Calculated properties

When cubic Ca₃PCl₃ (+3% biaxial strain in the (001) plane) is calculated with LDA, the calculated direct gap Eg,dir is 1.625 eV.